Within DD-RSH-CAM, a Li interstitial defect in fluorite calcium fluoride (remark: the guest may have taken a host atom's site; this charge state isn't settled) is found to have a distance from the Li atom to its nearest neighbour, F (charge -1) of 1.67 Å.